Calculations on the dissociation of gaseous GaF into Ga and F atoms with r²SCAN-D4//ωB97X-D3(BJ) (remark: not checked against measurements) yield a bond dissociation energy at 0 K of 5.99 eV.

With PBE0-D3(BJ)//ωB97X-D3(BJ), we obtain for the gas-phase dissociation dmp → (CH3)2NCH2CH2 + CH2 (parent molecule: 3-dimethylaminopropyl radical) (remark: not checked against measurements) a bond dissociation energy at 0 K of 4.16 eV.

With ωB97M-V//ωB97X-D3(BJ), we obtain for the gas-phase dissociation GeMe3(OSiMe3) → GeMe2(OSiMe3) + CH3 (remark: not checked against measurements) a bond dissociation energy at 0 K of 3.44 eV.

With CCSD(T)//ωB97X-D3(BJ), we obtain for the gas-phase dissociation AsFCl → AsCl + F (remark: not checked against measurements) a bond dissociation energy at 0 K of 4.33 eV.

Calculations on the vapor-phase elimination of atomic Cl from TeCl<sub>2</sub> to give TeCl with ωB97M-V//ωB97X-D3(BJ) (remark: not checked against measurements) yield a bond dissociation energy at 0 K of 2.51 eV.

Calculations on the gas-phase dissociation RuH(PF3) → RuH + PF3 with ωB97M-V//ωB97X-D3(BJ) (remark: not checked against measurements) yield a bond dissociation energy at 0 K of 1.93 eV.

Calculations on the vapor-phase elimination of atomic Cl from RhClBr<sub>2</sub> to give RhBr<sub>2</sub> with r²SCAN-D4//ωB97X-D3(BJ) (remark: not checked against measurements; a ground state's spin is unsure) yield a bond dissociation energy at 0 K of 2.42 eV.

With ωB97M-V//ωB97X-D3(BJ), we obtain for the gas-phase dissociation In(MeCp) → In + MeCp (remark: not checked against measurements) a bond dissociation energy at 0 K of 3.04 eV.

Calculations on AlCl₂(SH) → AlCl(SH) + Cl (gas phase) with r²SCAN-D4//ωB97X-D3(BJ) (remark: not checked against measurements) yield a bond dissociation energy at 0 K of 4.89 eV.

With PBE0-D3(BJ)//ωB97X-D3(BJ), we obtain for the gas-phase dissociation BMe2(O2CH) → BMe2 + O2CH (remark: not checked against measurements) a bond dissociation energy at 0 K of 5.47 eV.

Calculations on the vapor-phase elimination of atomic Cl from Te(CF<sub>3</sub>)Cl to give Te(CF<sub>3</sub>) with B2GP-PLYP-D3(BJ)//ωB97X-D3(BJ) (remark: not checked against measurements) yield a bond dissociation energy at 0 K of 2.49 eV.

With ωB97M-V//ωB97X-D3(BJ), we obtain for the gas-phase dissociation Al(NEtMe)3 → Al(NEtMe)2 + NEtMe (remark: not checked against measurements) a bond dissociation energy at 0 K of 4.04 eV.

With B2GP-PLYP-D3(BJ)//ωB97X-D3(BJ), we obtain for the gas-phase dissociation SnH2(iPr) → SnH2 + iPr (remark: not checked against measurements) a bond dissociation energy at 0 K of 1.40 eV.

Calculations on the gas-phase dissociation Ga(vinyl)3 → Ga(vinyl)2 + C2H3 with CCSD(T)//ωB97X-D3(BJ) (remark: not checked against measurements) yield a bond dissociation energy at 0 K of 3.72 eV.

With B2GP-PLYP-D3(BJ)//ωB97X-D3(BJ), we obtain for the gas-phase dissociation ZnCpEt → ZnCp + C2H5 (remark: not checked against measurements) a bond dissociation energy at 0 K of 2.74 eV.

With ωB97M-V//ωB97X-D3(BJ), we obtain for the vapor-phase elimination of atomic F from BF<sub>3</sub>(OH<sub>2</sub>) to give BF<sub>2</sub>(OH<sub>2</sub>) (remark: not checked against measurements) a bond dissociation energy at 0 K of 7.44 eV.